Q: What does DFT-PBEsol give for the (10-11) surface of V6Fe7 [R-3m] (7.8 Å film) (remark: doubtful)?
A: The magnetic moment per atom is 0.4 μB per atom.

Task: estimate the DFT-PBEsol result for La2CeIn2 [Immm].
Answer: magnetic moment per atom 0.2 μB per atom